rev-vdW-DF2 predicts that adsorbed CNH2 on Rh(111) (remark: this method missed its lab check) has an energy of formation from CH4(g), NH3(g) and H2(g) of 0.58 eV. r²SCAN predicts that an H-occupied O vacancy in amorphous Ga-Zn oxide with Ga:Zn = 5:1 (charge -1, with H bonded to Ga at 1.52 Å, Ga at 1.90 Å, and 2.17 Å from the nearest O) (remark: a learned potential made the glass; this method's wavenumbers just missed their lab check) has a maximum harmonic vibrational wavenumber of H of 2126 cm⁻¹ and a q_Bader(H) of -0.43 e. r²SCAN gives the F_O defect in polar orthorhombic HfO2 [Pca2_1, #29] (on the O site with 3 Hf neighbours at a mean 2.10 Å, net spin 0 μB at charge +1 and 1 μB at charge 0) (remark: one charge is never the lowest (negative U); from an extrapolated curve; such values missed their lab check) a relaxation energy in charge state 0, from the equilibrium geometry of charge state +1 of 0.71 eV and an electron–phonon coupling strength (Huang–Rhys factor) in charge state 0, from the geometry of charge state +1 of 20. transition-state theory on rev-vdW-DF2//r2SCAN+rVV10 predicts that the reaction HfCl4 → HfCl3* + Cl* at a full inhibitor layer of methanethiol (bound by MeSH → CH3S* + ½ H2; 6.3 per nm²), less one molecule per cell, on bare Ru(0001) (1.57 nm² cell, gas at 10 Pa) (remark: not checked against measurements; an unconfirmed saddle; the inhibitors move aside, over an unknown barrier; the product can fall back, so it assumes a further step that takes 1 s; with estimated vibrations) has a log10 of the net rate per site in s⁻¹ at 150 °C, ignoring competing reactions of -0.5, a log10 of the net rate per site in s⁻¹ at 250 °C, ignoring competing reactions of -0.7 and a log10 of the net rate per site in s⁻¹ at 350 °C, ignoring competing reactions of -2.5. transition-state theory on HSE06-D3(BJ)//r2SCAN+rVV10 with a CCSD(T) cluster correction gives the reaction SnH2* → Sn* + H2(g) (elimination from an adsorbed fragment; the group's H leaves with one of its own H atoms) bridging neighbouring atoms of two dimers in one row (Si and Si) on otherwise H-passivated Si(001)-(2 × 1) surface (2.36 nm² cell) (remark: not checked against measurements) a decimal log of the per-second rate constant for surmounting the reaction barrier at 400 °C of 1.0, a decimal log of the per-second rate constant for surmounting the reaction barrier at 600 °C of 3.9, a decimal log of the per-second rate constant for surmounting the reaction barrier at 800 °C of 5.7 and a decimal log of the per-second rate constant for surmounting the reaction barrier at 1000 °C of 6.9. PBEsol ΔSCF on r2SCAN+rVV10 geometries predicts that a C atom (bonded to 3 H and Al) of intact adsorbed AlMe2Cl on bare RuAl(110) surface (coverage 1.00 per nm²) (remark: its lab check passed, but had no case like this; at best metastable, as a reacted form is lower) has a C 1s core-level binding energy (CLBE, Fermi-level reference, aligned to one measured peak) of 283.14 eV. transition-state theory on r2SCAN+rVV10 (no better than guessing on published processes) gives the initial uptake of Mo(CO)6 after the inhibitor HCOOH (100 Pa; a layer with a one-molecule gap in each cell wherever it stays) on bare molybdenum(110) versus amorphous SiO2, OH coverage 4.1 nm⁻² (precursor at 10 Pa) (remark: this method missed its lab check on sticking probabilities; first steps on ideal surfaces, not a film's selectivity; one patch of a glass that a learned potential made; the slab has a lower form; this approach missed its lab check on selectivity; uptake on SiO2 is rough) a log10 uptake rate on Mo(110) minus log10 uptake rate on SiO2 at 150 °C of -1.9 and a log10 uptake rate on Mo(110) minus log10 uptake rate on SiO2 at 250 °C of -2.1. PBEsol + Boltzmann transport with a constant mean free path gives orthorhombic OsB2 [Pmmn] (r2SCAN structure, axes a < c < b) (remark: not checked against measurements) a transverse orbital magnetoresistance Δρ/ρ at Bλ = 100 T nm (averaged over three axes) of 0.68 %, a transverse orbital magnetoresistance Δρ/ρ at Bλ = 1000 T nm (averaged over three axes) of 25 %, an orbital Δρ/ρ (B ∥ I, three-axis average, Bℓ = 100 T nm) of 0.18 % and an orbital Δρ/ρ (B ∥ I, three-axis average, Bℓ = 1000 T nm) of 6.4 %. ωB97M-V without VV10//ωB97X-D3(BJ) gives gaseous Fe(CO)3(NCMe) (name: (acetonitrile)tricarbonyliron) an electric dipole moment of 9.24 D. HSE06 gives the Hg_Si defect in β-N4Si3 [P6_3/m, #176] (in its lowest form at each charge) (remark: the supercell may bias an open shell's anisotropy; it may have changed its form; not checked against measurements) a change in defect formation energy at +2% biaxial strain in the (001) plane for charge state -1, with the Fermi level at the VBM of -833 meV. LAK on r2SCAN geometries predicts that an O atom (neighbours Zn at 1.90 Å (which has 4 O), In at 2.08 Å (4 O), In at 2.15 Å (5 O); 3.02 Å from the defect) at an O vacancy (charge +1; the missing O was bonded to 1 In and 2 Zn; nearest metals In at 1.9 Å, Zn at 2.4 Å, Zn at 2.7 Å, Ga at 3.2 Å and Ga at 3.4 Å) in low-density non-crystalline InGaZnO4 (mass density 4.75 g/cm³) (remark: a learned potential made the glass; this form is never the stable one in HSE06) has a s-channel spin population in the atom's projector augmented-wave sphere of 0.010 electrons and a l = 1 projected spin population in the atom's PAW augmentation sphere of 0.073 electrons. scalar-relativistic MP2 gives a free pair of neutral zinc and iridium atoms (lowest electronic state found, relative to the separate atoms) (remark: not checked against measurements; lacks spin-orbit coupling, which matters here) a V(r = 1 Å) of 168.5 eV, a V(r = 1.1 Å) of 104.8 eV, a V(r = 1.2 Å) of 65.88 eV, a V(r = 1.4 Å) of 25.90 eV, a V(r = 1.5 Å) of 15.96 eV and a V(r = 2 Å) of 0.237 eV. a mean-field microkinetic model on RPBE//rev-vdW-DF2 (worse than guessing on published processes) gives thermal ALD of Cu on Cu(111) from Cu(dmap)2, then NH3, then H2 (doses: 10 Pa for 2 s then 100 Pa for 10 s then 100 Pa for 10 s, with 5 s purges, dmap: 1-dimethylamino-2-propoxide) (remark: this model missed its lab check; the precursor already loosens a ligand as it lands; the model has no sink for the precursor's carbon, so any that stays limits growth; no growth of Cu; that may be false, as this functional puts deposition too far uphill) a net growth per cycle (GPC) of Cu at 100 °C of 0.00 atoms/nm², a net growth per cycle (GPC) of Cu at 200 °C of 0.00 atoms/nm², a net growth per cycle (GPC) of Cu at 300 °C of 0.00 atoms/nm² and a net growth per cycle (GPC) of Cu at 400 °C of 0.00 atoms/nm². r2SCAN+rVV10 with HSE06 band edges gives the Ru_i defect in zinc-blende InSb [F-43m, #216] (with the pure elements as reservoirs) (remark: an unsure finite-size correction; a lower state may be missing; the guest may have taken a host atom's site; not checked against measurements) an energy of defect formation with the Fermi level at the gap centre of 2.45 eV and a favored charge state for the Fermi level at the gap center of 1 e. r2SCAN+rVV10 predicts that a loss peak (mostly the O-H stretch of OH bonded to Si; the lower in wavenumber of 2 such) in the infrared difference spectrum (after less before, reacting groups only, field normal to the surface, 20 cm-1 line width) of the step O-H* + Si2Cl6 → O-Si(SiCl3)Cl2* + HCl (SiCl3 = trichlorosilyl) on amorphous SiO2 with 4.1 OH per nm² (1.5 nm² cell) (remark: not checked against measurements; one small patch, and a learned potential made the glass; the product may have lower forms) has a loss of infrared intensity per cell, expressed as that of a single line of equal height of 5.3 km/mol. optB88-vdW//rev-vdW-DF2 gives the reaction SiH2F2* → SiH2F* + F* on Ir(111) (remark: the same calculation in rev-vdW-DF2 missed its lab check; it probably has a faster way to split; only an estimate, as no saddle converged; a reactant or product has no intact minimum) an ETS − E(gas-phase reactant) of -0.19 eV. optB88-vdW//rev-vdW-DF2 predicts that the reaction of adsorbed H2O with adsorbed I to form adsorbed HI and adsorbed OH on the Si-terminated (112) surface of MoSi2 in the tetragonal structure (remark: the same calculation in rev-vdW-DF2 missed its lab check) has an activation energy Ea (reference: reactants adsorbed separately) of 0.33 eV. ωB97M-V//ωB97X-D3(BJ) predicts that removal of one neutral chlorine atom from SiHFCl2⁺ in vacuum to leave SiHFCl⁺ (remark: not checked against measurements) has a 0 K dissociation energy of 1.31 eV. r2SCAN+rVV10 gives tetragonal (P42/nmc) Hf0.5Zr0.5O2 with La on 12.5% of the cation sites and compensating vacancies on 3.12% of the O sites (clamped to the polar phase's (001) plane at +2% biaxial strain, in its own lowest orientation, one quasi-random Hf14Zr14La4O62 cell) (remark: the tetragonal cell is distorted, and is tetragonal only on average) an average Z*_Born(La) of 4.20 e, an average Z*_Born(Hf) of 5.22 e, an average Z*_Born(Zr) of 5.30 e and an average Z*_Born(O) of -2.65 e. r2SCAN-D4/SMD//B3LYP-D4 gives the aqueous cleavage of the Si-Si bond of Si(BH3⁻)(SiH3)(OH)-SiH3 (a cluster model of silicon with boron) by water (3 further explicit waters, in pure water, direct path with no adduct) (remark: this method missed its lab check; the change with temperature is unreliable) a log10 of the pseudo-first-order Eyring rate constant per bond in s⁻¹ at 80 °C in pure water of -5.2 and a log10 of the pseudo-first-order Eyring rate constant per bond in s⁻¹ at 160 °C in pure water of -3.4. HSE06 gives the Li_i defect in diamond (C) (remark: the carriers may be the host's own; a lower state may be missing; the host's gap may be too narrow; this method missed its lab check) a (+1/0) level relative to the valence band maximum of 4.74 eV and a (+1/0) level's depth below the conduction band minimum of 0.56 eV. r2SCAN+rVV10 predicts that one Ir atom on free-standing pristine monolayer 1T-PtSe2 (remark: this method missed its lab check; may not be converged) has an energy at the penetration transition state, referenced to the free atom of -2.78 eV and a formation energy of the pass-through transition state, referenced to bulk Ir of 4.81 eV. transition-state theory on rev-vdW-DF2//r2SCAN+rVV10 predicts that the etch step *TiF + *O + HF(g) + H2O(g) → *TiF-F + *O-H + H2O(g) (HF splitting its H-F bond over TiF and O, with H2O as the proton's relay) on fluorinated anatase TiO2(001), with 4.7 terminal F per nm² (1.28 nm² cell) (remark: not checked against measurements; a barrierless path may exist; a higher saddle may lie on the way; the products lie above the transition state; the saddle covers only a later part of the step) has a log10 of the rate constant for crossing the barrier from the initial state, in s⁻¹, at 25 °C of 11.4, a log10 of the rate constant for crossing the barrier from the initial state, in s⁻¹, at 250 °C of 11.8 and a log10 of the rate constant for crossing the barrier from the initial state, in s⁻¹, at 600 °C of 12.0. r2SCAN on HSE06 geometries predicts that interstitial H in cubic Y2O3 [Ia-3] (charge 0, spin 1/2, about C3 symmetry, nucleus: O with 4 Y at 2.26 to 2.32 Å and 1 H at 2.51 Å, 2.51 Å from the atom with the most spin, mean of 3 alike) (remark: this charge is never the stable one) has a ¹⁷O nuclear quadrupole coupling e²Qq/h of -1.04 MHz and a spin-up minus spin-down electron count in the atom's Voronoi cell of 0.052 electrons. HSE06 predicts that the (N_C + As_Si) complex in 4H-CSi (4H polytype, charge +1, spin 1/2, on the hexagonal site of C and the quasi-cubic site of Si, about Cs symmetry, nucleus: C with 3 Si at 1.88 to 1.90 Å and 1 As at 1.92 Å, 1.92 Å from the atom with the most spin) has a smallest-magnitude principal component of the carbon-13 HFC tensor of 5.45 MHz, a ¹³C hyperfine principal value A2 (intermediate in magnitude) of 5.63 MHz, a ¹³C hyperfine principal value Azz (largest in magnitude) of 23.6 MHz and a core contribution to A_iso(¹³C) of -5.38 MHz. r2SCAN-D4//ωB97X-D3(BJ) gives gaseous ZnH(NMe2) (name: (dimethylamido)hydridozinc) (remark: not checked against measurements) a vertical ionization energy of 7.55 eV and an adiabatic ionization potential of 7.39 eV. ωB97M-V//ωB97X-D3(BJ) predicts that gaseous GaEtCl2 (name: dichloro(ethyl)gallium) has a Ga 4p contribution to the orbital occupied by the extra electron at the optimized anion geometry of 35 %, a Ga 4s contribution to the orbital occupied by the extra electron at the optimized anion geometry of 26 %, a Cl 3p contribution to the orbital occupied by the extra electron at the optimized anion geometry of 16 %, a C 2p contribution to the orbital occupied by the extra electron at the optimized anion geometry of 11 %, a residual weight of the relaxed anion's extra-electron orbital after projecting out the occupied free-atom shells of 8 % and a r_rms of the extra electron's orbital in the relaxed anion of 2.1 Å. a collision-limit estimate on CCSD(T)//PBE0-D3(BJ) predicts that the gas-phase reaction Sn(OH) → Sn + OH (remark: not checked against measurements; spin-orbit coupling is treated only roughly) has a log10(k∞,max/s⁻¹) at 200 °C of -22.9, a log10(k∞,max/s⁻¹) at 300 °C of -16.3 and a log10(k∞,max/s⁻¹) at 400 °C of -11.7. r²SCAN gives nitrogen vacancy near the interface of silicon (111) with Si3N4 (2.2 Å into the amorphous Si3N4 from interface 2, at a site bonded to 3 Si) (remark: one site in one model; shallow levels aren't counted) a stable charge state at the Si VBM of 1 e and a stable charge state with the Fermi level at the conduction band minimum of Si of -1 e. scalar-relativistic r2SCAN predicts that a free pair of neutral helium and iodine atoms (lowest electronic state found, spin-unrestricted) has a twice the total spin projection (2S_z) at 0.1 Å of 1, a twice the total spin projection (2S_z) at 0.125 Å of 1, a twice the total spin projection (2S_z) at 0.15 Å of 1, a twice the total spin projection (2S_z) at 0.2 Å of 1, a twice the total spin projection (2S_z) at 0.25 Å of 1 and a twice the total spin projection (2S_z) at 0.3 Å of 1. r²SCAN gives silicon-doped GaAs (F-43m) with a dopant concentration of 8.1×10²⁰ atoms/cm³ (3.7% of the gallium replaced) (periodic array of neutral dopants, at the undoped r2SCAN lattice, no spin-orbit coupling) (remark: not checked against measurements) a number of conduction-band electrons per donor of 1. rev-vdW-DF2 predicts that interstitial carbon beneath the stepped Mo(321) surface (1.8 C atoms/nm², most stable site up to 2.15 Å deep) has a smallest of the three carbon vibration frequencies in the rigid-lattice approximation of 528 cm⁻¹, a median of the three carbon vibration frequencies in the rigid-lattice approximation of 549 cm⁻¹ and a highest of three vibrational eigenfrequencies with only the C atom free to move of 782 cm⁻¹.